DFT results

Tm2NpO6 [P42/mnm]
functional: r2SCAN meta-GGA
E_f: -3.62 eV per atom

zirconium molybdenum oxide ZrMoO4 [I41/amd]
functional: r2SCAN+U
atomic volume: 10.5 Å³/atom